Computed values

Calculations on LuMgNi₂ (space group No. 225) with r2SCAN yield a cell volume per atom of 15.8 Å^3/atom. Calculations on a (011) slab of Cs₅RbIn₂Bi₂As₂ (space group No. 5) with r2SCAN+rVV10 (remark: may be polar) yield a surface formation energy of 0.28 J m⁻². Calculations on a (101̄1) slab of Sc₄Hf₂Tc₃Al₃ (space group No. 164) with r2SCAN yield a work function φ of 3.68 eV. Calculations on Ga₂Se₅ (space group No. 5) with r2SCANh yield a magnetization M of 0.00 Bohr magnetons per atom.